First-principles data

## monoclinic TiLaF7 (space group P21/c)
DFT (r2SCAN) results
b-axis hole effective mass: 5.3 mₑ